Q: What does r²SCAN ΔSCF on HSE06 geometries give for a Si atom (bonded to 1 H at 1.51 Å, 1 O at 1.64 Å and 2 Si at 2.34 Å; bonded to the added H; 1.3 Å into the Si from the interface) at a regular Si-Si bond with added 2 H (charge 0; 1.3 Å into the Si from the interface) in a stack of nitrided SiO2 on Si(001) (remark: atoms' shifts narrowly missed their lab check; one small model of the interface; the frozen core made Si's shifts 12% too large in test molecules)?
A: The core-level Si 2p binding-energy shift (relative to the same atom without the defect) is 0.15 eV.